* tetragonal (P42/nmc) Hf0.5Zr0.5O2 with Pb on 6.25% of the cation sites and compensating vacancies on 3.12% of the O sites, stress-free, one quasi-random Hf15Zr15Pb2O62 cell: r2SCAN+rVV10 (remark: not checked against measurements; the tetragonal cell is distorted, and is tetragonal only on average) BH 206 GPa, modulus of rigidity (Hill average) 77 GPa